First-principles data

When Er3CuAl3Si2 (P-62m) is calculated with DFT-r2SCAN, the shear modulus G is 67 GPa and the Young's modulus is 163 GPa. We ran r2SCAN+U on triclinic AgCoF6 (P-1, No. 2) and found that its shear modulus G is 19 GPa and its Young's modulus is 46 GPa. We ran DFT-r2SCAN on tetragonal ordered Hg0.8Cd0.2Se (I-4m2, No. 119) and found that its shear modulus G is 14 GPa and its Young's modulus is 38 GPa. When orthorhombic BaGd2ZnO5 (Pnma, No. 62) is calculated with DFT-r2SCAN, the shear modulus G is 61 GPa and the Young's modulus is 160 GPa. When rhombohedral LaCuO3 is calculated with r2SCAN+rVV10, the shear modulus G is 68 GPa and the Young's modulus is 181 GPa. When Co2TaAl (Fm-3m) is calculated with DFT-r2SCAN, the shear modulus G is 121 GPa and the Young's modulus is 305 GPa. We ran r2SCAN+U on triclinic Ba8HgNi7F32 (P1, No. 1) and found that its shear modulus G is 26 GPa and its Young's modulus is 68 GPa. When cubic Zr3Pt3Sb4 (I-43d, No. 220) is calculated with r2SCAN+rVV10, the shear modulus G is 57 GPa and the Young's modulus is 150 GPa. When orthorhombic Mn2Co3Si (Cmmm, No. 65) is calculated with DFT-r2SCAN, the shear modulus G is 124 GPa and the Young's modulus is 310 GPa. When triclinic Zn18IrW17N36 (P1, No. 1) is calculated with DFT-r2SCAN, the shear modulus G is 110 GPa and the Young's modulus is 292 GPa. We ran DFT-r2SCAN on trigonal Ca2Bi2Se5 (P-3m1, No. 164) and found that its shear modulus G is 18 GPa and its Young's modulus is 44 GPa. We ran DFT-r2SCAN on monoclinic Hf4ZrN4 (C2/m, No. 12) and found that its shear modulus G is 119 GPa and its Young's modulus is 305 GPa.